crystal	space group	functional	volume [Å³ per atom]
BaH3Si	C2/m, monoclinic	HSE06	17.1